Calculated properties

According to PBE, the (100) facet of FeB-type TiSi (16.3-Å-thick slab) has a surface energy of 2.34 J/m2.

At the r2SCAN level, the (100) face of orthorhombic Mg3SSeTe (Imm2, orthorhombic) (slab thickness = 8.5 Å) (remark: doubtful: it includes the strain energy of another functional's geometry) shows a surface energy of 0.47 J/m2.

At the PBEsol level, the (11-20) facet of ordered Cd<sub>0.5</sub>Hg<sub>0.5</sub>S (R3m, #160) (6.3-Å-thick slab) (remark: doubtful: it includes the strain energy of another functional's geometry) shows a surface energy of 0.35 J/m2.

According to rev-vdW-DF2, the (001) facet of PtGe<sub>2</sub> (Pnnm, #58) (7.3-Å-thick slab) (remark: doubtful: it includes the strain energy of another functional's geometry) has a surface energy of 1.22 J/m2.

At the PBE level, the (0001) facet of ScAu<sub>3</sub> (P6<sub>3</sub>/mmc, #194) (12.0-Å-thick slab) shows a surface energy of 1.03 J/m2.

According to PBE, the (10-11) facet of epsilon-TaN (P-62m, #189) (4.9-Å-thick slab) (remark: doubtful: it includes the strain energy of another functional's geometry) has a surface energy of 2.34 J/m2.

At the PET-OMat-S (machine-learned potential) level, the (0001) facet of hexagonal WSi<sub>2</sub> (6.6-Å-thick slab) shows a surface energy of 1.75 J/m2.

According to LDA, the (001) surface of rock-salt YN (Fm-3m) (7.4 Å film) (remark: doubtful: it includes the strain energy of another functional's geometry) has a surface energy of 1.29 J/m2.

According to SevenNet-0 (machine-learned potential), the (110) facet of CrB<sub>4</sub> (Immm, #71) (4.8-Å-thick slab) has a surface energy of 2.52 J/m2.

According to LDA, the (100) facet of Fe<sub>3</sub>PtNi<sub>2</sub> (Cmmm, #65) (7.3-Å-thick slab) (remark: doubtful: it includes the strain energy of another functional's geometry) has a surface energy of 3.16 J/m2.

According to PBEsol, the (001) facet of KF (Fm-3m, #225) (8.1-Å-thick slab) (remark: doubtful: it includes the strain energy of another functional's geometry) has a surface energy of 0.21 J/m2.

According to MACE-MPA-0 (machine-learned potential), the (11-20) facet of LaTiTaO<sub>6</sub> (P312, #149) (5.3-Å-thick slab) has a surface energy of 0.79 J/m2.

According to PET-OMAD-S (machine-learned potential), the (100) facet of Hf<sub>5</sub>C<sub>2</sub>N<sub>3</sub> (R-3m, #166) (11.2-Å-thick slab) has a surface energy of 3.68 J/m2.

At the PBEsol level, the (100) facet of rutile-type SiO<sub>2</sub> (6.3-Å-thick slab) shows a surface energy of 1.29 J/m2. When SiO2 (amorphous, fused silica) is measured, the mean surface energy is 0.3 J/m² (approximate, solid-vapour).

At the WC level, the (110) surface of HfTaSi (Fmmm) (4.5 Å film) (remark: doubtful: it includes the strain energy of another functional's geometry) shows a surface energy of 2.49 J/m2.

At the PET-OMat-S+D3(BJ) (machine-learned potential) level, the (110) surface of zinc-blende GaP (F-43m) (7.8 Å film) shows a surface energy of 1.02 J/m2. Experimentally, the (110) surface of GaP (F-43m) has a surface energy of 0.94 J/m² ((110) face, fracture energy, fracture experiments).